First-principles data

compound  system  functional  remark  adsorption-induced dipole moment per cell, positive if its positive end points away from the surface [e Å]  ΔZPE for adsorption [eV]  harmonic adsorption entropy at 250 °C and 1 bar [J/(mol K)]
methyl-terminated amorphous SiO2 with residual OH (2.8 Si-CH3 and 1.4 OH per nm²), a model of SiOCH  SiH3(NSi2H6) adsorbed, surface cell area 1.45 nm²  r2SCAN+rVV10  one patch of a glass that a learned potential made; the slab may have a lower form  -0.06  0.03  -164